Computed values

Calculations on the Si3H8* → SiH3SiH2SiH2* + H* step on Si-terminated NbSi2(10-12) at a N(CH3)2 precoverage of 3.9 nm⁻² (A = 1.53 nm²) with harmonic transition-state theory on r2SCAN+rVV10//rev-vdW-DF2 (remark: the same calculation in rev-vdW-DF2 missed its lab check on clean surfaces' barriers; the surface itself rearranges; the layer rearranges into a higher form than its reference, and a lower one may exist; any barrier to entering the layer is left out) yield a log10 of the unblocked reaction probability per gas-surface encounter at 300 °C (no blocking by the layer) of -1.7.
Calculations on AlCpI2 adsorbed on Al-terminated D023-ZrAl3(110) with optB88-vdW//rev-vdW-DF2 (remark: the same calculation in rev-vdW-DF2 missed its lab check on binding energies; some starts fell apart, so it may be short-lived) yield a Gibbs free energy change on adsorption (harmonic) at 200 °C and 10 Pa of -1.09 eV, a Gibbs free energy change on adsorption (harmonic) at 300 °C and 10 Pa of -0.81 eV and a Gibbs free energy change on adsorption (harmonic) at 400 °C and 10 Pa of -0.54 eV.
With optB88-vdW on rev-vdW-DF2 geometries, we obtain for an ordered monolayer of the alcohol C18H38O (R-OH → RO* + ½ H2, R = octadecyl) on clean Al(111) (4.15 molecules/nm², 2 per cell) (remark: not checked against measurements; noisy by about 0.05 eV) a work function Φ of the uncoated substrate of 4.21 eV.
Calculations on the band of the symmetric Pt-O stretch of O bonded to three Pt (mixed with the Pt-O stretch of O bonded to Pt and Ru; one mode per cell) at the reacting site after the step RuO4 → RuO3* + O* on clean Pt(111) (simulation cell of 1.1 nm²) with r2SCAN+rVV10 (remark: the product may have lower forms) yield a bond length averaged over the stretching bonds of 2.029 angstrom, a bond-projected interatomic force constant in Cartesian coordinates of 8.4 eV/Å² and a band composition (share of the assigned motion) of 66 %.
Calculations on wurtzite AlN co-doped with Mg (8.33% of cation sites) and Hf (8.33% of cation sites) ((0001) epitaxial film, biaxial strain of +3%, alloy modelled by one Al40Mg4Hf4N48 SQS, spatially uniform P reversal passing through hexagonal BN-like layers) with LDA (remark: the same calculation in r2SCAN+rVV10 missed its lab check; real films switch at far lower fields) yield a homogeneous-switching coercive field from the path's steepest slope, forward of 12.9 MV/cm and an intrinsic coercive field from the maximum slope of the switching path, backward of 12.8 MV/cm.
Calculations on an ordered monolayer of the amine C18H39N (R-NH2 → RNH2*, R = octadecyl) on uncoated MgO(100) substrate with rev-vdW-DF2 (remark: this kind of calculation missed its lab check) yield a coverage Γ of lowest E per molecule (tested at 3.25, 3.79 and 4.55) of 4.55 molecules/nm².
With ωB97X-D3(BJ), we obtain for the product complex of the vapor-phase ligand redistribution SiHI2CH3 + Al(CH3)3 → SiI2(CH3)2 + AlH(CH3)2 (multiplicity: singlet) a Si–H separation for the bond that undergoes scission in the reaction of 3.30 angstrom, a bond order (Mayer) of the Si–H bond broken on going from reactants to products of 0.03, an Al–C separation for the bond that undergoes scission in the reaction of 3.90 angstrom, a bond order (Mayer) of the Al–C bond broken on going from reactants to products of 0.00, a Si-C bond distance (bond that forms during the reaction) of 1.85 angstrom and a Si-C Mayer bond order (bond formed by the reaction) of 1.20.
With r2SCAN+rVV10, we obtain for a T-phase (P42/nmc) Hf0.5Zr0.5O2 (100) film with 8 layers of metal ions and vacuum on both sides (indexed using lattice parameters 3.6, 3.6 and 5.2 Å, alternating planes of hafnium and zirconium, uptake of 1 HCl per 37 Å² cell on each face) (remark: not checked against measurements) an average bond length d of surface Cl atoms with 1 cation neighbor of 2.41 angstrom, a ⟨q_Bader⟩ for surface Cl coordinated by 1 cation of -0.68 e, an average metal–oxygen bond distance for surface O bonded to 3 cations of 2.09 angstrom, a mean net Bader charge of surface O coordinated to 3 metal atoms of -1.30 e, an avg. M–OH bond length (surface OH, bound to 2 cations) of 2.21 angstrom and an average q_Bader of surface OH bound to 2 cations of -0.71 e.
Calculations on a vacancy of O next to a vacancy of O in alpha-Al2O3 (space group R-3c) (net spin 1 μB at charge -1 and 0 μB at charge -2) with HISS (remark: such barriers missed their lab check, and real ones can be far lower) yield a classical electron capture barrier at charge -1 from the configuration coordinate diagram of 0.00 eV and a Marcus barrier for conduction-band electron capture by the -1 charge state of 0.00 eV.
With r2SCAN+rVV10 on rev-vdW-DF2 geometries, we obtain for an ordered monolayer of the carboxylic acid C8H8O2 (R-COOH → RCOO* + ½ H2, R = benzyl) on clean Ag(111) (3.97 molecules/nm², 2 per cell) (remark: not checked against measurements) an average reaction energy per adsorbate (uncoated surface and gas as reference, negative = favourable) of -0.91 eV and a work function Φ of the uncoated substrate of 4.53 eV.
With rev-vdW-DF2, we obtain for the reaction Co(CH2CHCH2)(CO)3(g) + 2 SiCl4(g) + 3 H2(g) → CoSi2(s) + 3/2 C2H2(g) + 3 CO(g) + 8 HCl(g) (remark: this method missed its lab check, putting depositions too far uphill) a ΔE_rxn (electronic) of 10.48 eV, a Gibbs free energy of reaction at 200 °C and 1 bar partial pressure of each gas of 5.38 eV, a Gibbs free energy of reaction at 300 °C and 1 bar partial pressure of each gas of 4.41 eV and a Gibbs free energy of reaction at 400 °C and 1 bar partial pressure of each gas of 3.45 eV.
With rev-vdW-DF2, we obtain for the bond scission CH3CH2OH(a) → CH3CHOH(a) + H(a) on Mo(110) with an ethylbenzene adlayer of 1.7 molecules/nm² (1.75 nm² cell, PhEt: ethylbenzene) (remark: this method missed its lab check on clean surfaces' barriers; the search may have missed a lower arrangement of the layer) an E_a from the adsorbed reactant of 0.66 eV and an E_a of the reverse step, with the products adsorbed apart as the reference of 1.09 eV.
With RPBE on r2SCAN geometries, we obtain for vacancy-mediated migration of sodium in molybdenum phosphide (space group P-6m2, No. 187) (occupying the Mo lattice site, associated with a missing Mo atom) (remark: not checked against measurements; a structure wasn't relaxed in its final electronic state) an impurity–vacancy binding energy (positive if attractive) of 0.23 eV.
Calculations on the SiHCl3* → SiHCl2* + Cl* step on Si-terminated t-MoSi2(112) at a N(CH3)2 precoverage of 4.0 nm⁻² (A = 1.24 nm²) with r2SCAN+rVV10//rev-vdW-DF2 (remark: the same calculation in rev-vdW-DF2 missed its lab check on clean surfaces' barriers; the barrier may be too low, as DFT didn't follow the whole path) yield an E_a from the adsorbed reactant of 1.18 eV, an E_a of the reverse step, with the products adsorbed apart as the reference of 1.70 eV and a transition-state energy referenced to the vapor-phase reactant of 0.84 eV.
Calculations on an ordered alloy with Al on 1 of 16 Ge sites in Ge (space group Fd-3m) (neutral Ge15Al cell of symmetry F-43m, in shear on (111) along [11-2], other stresses relaxed) with r2SCAN (remark: not checked against measurements; earlier instabilities weren't tested) yield a theoretical shear strength at the first true-stress peak of 6.09 GPa, an engineering shear strain at peak shear stress of 28 % and a relative change in theoretical shear strength compared with the undoped material of -1.5 %.
Calculations on the cleavage of the Ga–N bond by aqueous F⁻ in the GaF2(H2O)-NHGa(OH)2(H2O) cluster model of GaN (extra explicit waters: 3, etchant: 1 M, path: new group binds to the metal first) with ωB97M-V/SMD//B3LYP-D4 (remark: this method missed its lab check; the metal has fewer neighbors than in many solids, so may react far more easily than its film; the metal may hold too few waters; ωB97M-V's barriers on metals are below measured ones; forms with a further bridge, which can be much lower, were left out) yield an activation free energy at 25 °C (largest rise from the reactants or any earlier minimum) of 60.6 kJ mol⁻¹ and a log10 k (Eyring, per bond, k in s⁻¹, 25 °C, 1 M etchant) of 2.2.